compound	case	method	remark	quadrupole coupling C_Q of ⁷¹Ga [MHz]
a-InGaZnO (In:Ga:Zn = 2:3:1)	Ga atom (bonded to 4 O at 1.80 to 1.91 Å) (the higher in coupling of 2 such), pristine, quenched model 4	r²SCAN with semicore states	such values missed their lab check; a learned potential made the glass	-13.2